Calculated properties

compound  symmetry  system  theory  r²SCAN adhesion energy per unit area on nickel (111) [J m-2]  W_ad/W_coh with Ni(111) (r2SCAN)  γ_int with Ni(111) (r2SCAN) [J m-2]
AlTaO4  Pbcn  partner: Ni(111)  r2SCAN  1.09  0.25  2.44